compound & space group & case & method & remark & result \\
\hline
α-quartz GeO$_{2}$ & P3$_{1}$21 & sulfur dopant on an oxygen site, total magnetization (μB): 0 for q = +2, 1 for q = +1, metastable minimum for q = +1 & HSE06 & it has rearranged away from the named sites; the same atoms are lower as another defect; such values missed their lab check & free-to-bound emission linewidth at 0 K (hole capture in charge state +1) 0.46 eV \\
RuO$_{2}$ & P4$_{2}$/mnm & boron at an interstitial site, lowest-energy site, B coordinated by 4 O, B from B$_{2}$H$_{6}$ with H$_{2}$ released & r²SCAN & not checked against measurements; run without spin, though r2SCAN would give the crystal moments & solution energy without ZPE correction -1.95 eV; heat of solution with zero-point correction -2.24 eV \\
(001) surface of hydroxylated monoclinic ZrO$_{2}$, 7.5 bridging OH groups per nm², following adsorption of 7.5 HCl per nm² & - & cell area 1.07 nm² & r2SCAN+rVV10 & a rebuilt layer, which a real surface needn't reach & change in vacuum level on surface modification, aligned to the potential in the slab interior 1.25 eV \\
monoclinic HfO2 & P21/c & F on O's site next to Ti on Hf's site, on the O site with 3 Hf neighbours at a mean 2.08 Å, net spin 1 μB at charge 0 and 2 μB at charge -1 & DD-r2SCAN & such values missed their lab check & structural relaxation energy of the q = 0 state from the atomic positions of the q = -1 state 1.03 eV; Huang–Rhys factor for lattice relaxation after the charge-state change -1 → 0, evaluated in charge state 0 17; effective vibrational energy ħΩ of the charge 0 state along the 0/-1 configuration coordinate 56 meV; structural relaxation energy of the q = -1 state from the atomic positions of the q = 0 state 0.98 eV; Huang–Rhys factor for lattice relaxation after the charge-state change 0 → -1, evaluated in charge state -1 17; effective vibrational energy ħΩ of the charge -1 state along the 0/-1 configuration coordinate 52 meV \\
AlN & - & interstitial aluminum, total magnetization (μB): 1 for q = 0, 0 for q = -1, metastable minimum for q = -1 & DD-r2SCAN & such barriers missed their lab check, and real ones can be far lower & ΔE$_{b}$ for electron capture, q = 0 (classical, from potential energy curves along the configuration coordinate) 0.00 eV; Marcus barrier for conduction-band electron capture by the 0 charge state 0.00 eV \\
bare, unpassivated (110) GaAs & - & O atom (bonded to C and Si, and to Ga of the surface; one of 2 alike) of intact adsorbed Si(OEt)4, adsorbed at an areal density of 0.74/nm² & HSE06 ΔSCF on r2SCAN+rVV10 geometries & not checked against measurements & ΔE$_{B}$(O 1s) relative to O bound to C and Si in gaseous Si(OC₂H₅)₄ 0.50 eV \\
OH-terminated amorphous InGaZnO$_{4}$ (6.9 OH nm⁻²) & - & reaction O-H* + Sn(iPr)(NMe2)3 → O-Sn(iPr)(NMe2)2* + HNMe2 (first ligand exchange), simulation cell of area 1.16 nm² & HSE06-D3(BJ)//r2SCAN+rVV10 & not checked against measurements; one patch of a glass that a learned potential made & adsorption energy prior to reaction (negative values indicate binding) -1.65 eV; reaction energy after byproduct desorption, relative to the separated reactants -1.60 eV; reaction energy from separated reactants to separated products at the most favorable site found -2.14 eV; relative energy of the adsorbed product state before desorption (separated reactants = 0) -2.19 eV; desorption energy of the gaseous byproduct 0.59 eV \\
W & Pm-3n & interstitial S, most stable site, S next to 5 W, S taken from S2 gas & RPBE on rescaled r2SCAN geometries & not checked against measurements & solution energy without ZPE correction 3.41 eV; solution energy including r2SCAN zero-point energy 3.48 eV \\
clean Si(100)-p(2×2) with buckled dimers & - & Cl atom (in ClMoO2; bonded to Mo) of reacted MoO2Cl2 (split into ClMoO2 (on Si) and Cl (on Si)), adsorbed at an areal density of 0.85/nm² & r2SCAN on r2SCAN+rVV10 geometries & other products may be lower & ground-state Bader charge of Cl -0.52 e; Q$_{Bader}$ of Cl (final state, incl. core-hole charge) 0.09 e; Bader electron gain ΔN of the adsorbate in response to core ionization (overestimates the transferred charge) 0.43 \\
reaction Al(iPr-amd)Cl* → Al(iPr-amd)* + Cl* on Al-terminated Ni2Al3(10-11) & - & iPr-amd: N,N'-diisopropylacetamidinate & r2SCAN+rVV10//rev-vdW-DF2 & this method puts whole depositions too far uphill & reaction energy with each species adsorbed separately 0.33 eV \\
low-k OSG Si-O scission by HF$_{2}$⁻(aq) with NH$_{4}$⁺(aq) (cluster model Si(OSiH$_{3}$)(CH$_{3}$)$_{2}$-OSiH$_{3}$) & - & explicit solvation by 3 extra waters, 1 molar etchant in preassociated form, associative channel & ωB97M-V/SMD//B3LYP-D4 & this method missed its lab check & ΔE$_{elec}$ of the reactant complex vs. separated reactants -33.5 kJ mol⁻¹; electronic energy ΔE of transition state 1 (hydrogen transfer and Si–F bond formation) referenced to the free reactants 12.9 kJ mol⁻¹; electronic energy of the intermediate (IM, adduct) relative to the separated-reactant asymptote -3.4 kJ mol⁻¹; ΔE$_{el}$(TS2, Si–O cleavage + 2 H transfers) vs. separated reactants 19.0 kJ mol⁻¹; ΔE$_{elec}$ of the product complex vs. separated reactants -36.1 kJ mol⁻¹ \\
amorphous InGaZnO_x (In/Ga/Zn molar ratio 1/2/1) & - & Ga atom (bonded to 4 O; 3.78 Å from the defect) at an O vacancy (charge +2; the missing O was bonded to 1 In and 2 Ga; nearest metals Ga at 2.1 Å, Ga at 2.3 Å, In at 3.2 Å, In at 3.4 Å and Ga at 3.5 Å) & LAK on r2SCAN geometries & such values missed their lab check; a learned potential made the glass; the structure isn't a minimum in HSE06; includes a lasting rearrangement of the glass & ⁷¹Ga quadrupolar coupling constant C_Q 15.4 MHz \\
nearest-neighbor O_Te–O_Te pair on opposite sides of a free-standing 2H-MoTe$_{2}$ monolayer & - & - & rev-vdW-DF2 & - & thermodynamically stable charge state with the Fermi level at mid-gap 0.00 e \\
amorphous InGaZnO_x (In/Ga/Zn molar ratio 5/1/6) & - & O atom (bonded to 2 In and 2 Zn; 3.27 Å from the defect) at an O vacancy holding one H (charge -1; as H on metal; the missing O was bonded to 1 In and 2 Zn; nearest metals Zn at 1.9 Å, Zn at 2.0 Å, In at 2.4 Å, In at 2.7 Å and Zn at 2.8 Å) & r²SCAN & such values missed their lab check; a learned potential made the glass; metals trap two of the electrons, and in HSE06 such forms are almost never as stable as charge +1 & C_Q (e²qQ/h) of ¹⁷O -4.12 MHz; electric field gradient asymmetry parameter 0.43 \\
GeSe$_{2}$ with an amorphous structure & - & reaction Se-Se + HBr → Se-Br + H-Se of one molecule with one Se-Se bond, at one 2.34 Å bond picked for a low transition state and for a low product, with the attacked Se bonded to 1 Se and 1 Ge, and the leaving Se to 1 Se and 1 Ge at an angle of 101° to the bond, at the transition state & r2SCAN+rVV10 & a learned potential made the glass; other bonds change too; the highest of 2 saddles & attacked-Se Bader charge 0.12 e; partial charge (Bader) on the leaving Se -0.44 e; partial charge (Bader) on the molecule's Br -0.30 e; net atomic charge of the transferred H from Bader analysis 0.04 e \\
Ga vacancy near the interface of Al$_{2}$O$_{3}$ on the Ga-terminated surface of GaAs(001) & - & interface 1, upper (001) surface of GaAs, cation-terminated, adjoining Al$_{2}$O$_{3}$: site 3.2 Å within GaAs, bonded to 4 As & HSE06 & one site in one model; this method missed its lab check & a$_{iso}$ (75As, atom with the most spin, q = 0) 818.4 MHz \\
bare, unpassivated (111) Cu$_{2}$O & - & N atom (in C6H16NSi; bonded to 2 C and Si, and to Cu of the surface) of reacted SiH3(NiPr2) (split into C6H16NSi (on Cu and O) and H (on Cu)), adsorbed at an areal density of 0.81/nm² & PBEsol ΔSCF on r2SCAN+rVV10 geometries & its lab check passed, but had no case like this; another termination may be more stable; the surface is metastable, as it has a lower form; includes a rearrangement of the slab; other products may be lower & BE(N 1s) relative to E$_{vac}$ of the surface prior to adsorption (single-line experimental calibration) 404.72 eV \\
Ge & - & sulfur–vacancy pair, at the measured lattice, charge +1, spin 1/2, about Cs symmetry, nucleus: Ge with 4 Ge at 2.44 to 2.48 Å, 5.85 Å from the atom with the most spin, mean of 2 alike & r2SCAN on HSE06 geometries & probably depends on the cell's size; sensitive to the k-mesh & net unpaired spin inside the atomic Voronoi polyhedron 0.037 electrons \\
ScF$_{3}$(100) at its fivefold site & - & ligand transfer F* + SiCl(CH3)3 → Cl* + SiF(CH3)3, which hands Cl to a top Sc atom (originally bonded to 5 F), cell area 1.62 nm² & ωB97M-V//r2SCAN+rVV10 & r2SCAN+rVV10 missed its lab check on barriers; a more strongly bound state lies off this path & E$_{a}$,overall (largest rise from any state to a later one, incl. desorption) 0.85 eV \\
amorphous InGaO_x (In/Ga = 3/1) & - & O atom (bonded to 3 In and 1 Ga; to 2 In and 1 Ga without the defect; 3.60 Å from the defect) at an O vacancy with one H 2.3 Å away (charge -1; as H on metal; the missing O was bonded to 4 In; the metals nearest to the vacant site are Ga at 1.6 Å, In at 2.2 Å, In at 2.3 Å, In at 2.6 Å and In at 3.7 Å) & r²SCAN & such values missed their lab check; a learned potential made the glass; it may ionize in a larger cell; metals trap two of the electrons, and in HSE06 such forms are almost never as stable as charge +1 & C_Q (e²qQ/h) of ¹⁷O -2.31 MHz; electric field gradient asymmetry parameter 0.78 \\
CdSe & F-43m & (111) surface, 21.2 Å slab, with a stepped cut in a cell of 8.67 × 8.67 Å at 60°, on one of the slab's two faces, for the Se atom 0.02 Å below the outermost atom & r²SCAN & may depend on the slab's thickness & QTAIM atomic charge -0.69 e; minimum Se-Cd distance 2.561 angstrom \\
amorphous InGaZnO_x (In/Ga/Zn molar ratio 2/2/1) & - & O atom (neighbours Ga at 1.84 Å (which has 4 O), Ga at 1.88 Å (4 O), In at 2.14 Å (6 O)), no defects, quench #8, broadening = 1 eV, energy calibrated to expt. ZnO peak & r2SCAN with a full core hole & such values missed their lab check; a learned potential made the glass & O K-edge absorption threshold (taken at a cross-section of 0.25 Mb) 532.34 eV; centre of gravity of the oxygen K-edge X-ray absorption spectrum over 528–548 eV 538.50 eV; O K-edge absorption peak energy (single peak) 535.1 eV \\
C & Fd$\bar{3}$m & complex formed by beryllium on a lattice site and nitrogen on a lattice site, charge 0, spin 1/2, about Cs symmetry, nucleus: Be with 1 N at 1.62 Å and 3 C at 1.64 to 1.77 Å, part of the defect, 1.77 Å from the atom with the most spin & HSE06 & - & PAW-sphere p spin population of the atom 0.096 electrons \\
bare NiSi(010), in the setting Pnma, whose b is the shortest axis & - & surface Si atom (bonded to 4 Ni, and to Cl and Nb of the adsorbate; 0.1 Å above the adsorbate-free surface's top heavy atom; one of 2 alike) beside reacted NbCl5 (split into Cl3Nb (on Ni and Si), Cl (on Si) and Cl (on Ni and Si)), coverage 0.89 per nm² & PBEsol ΔSCF on r2SCAN+rVV10 geometries & its lab check passed, but had no case like this; the thin slab distorts; the surface is metastable, as it has a lower form; other products may be lower & Si 2p3/2 binding energy (referenced to the Fermi level, calibrated to one measured line) 100.14 eV; Si 2p3/2 core-level shift with respect to the substrate line 0.38 eV \\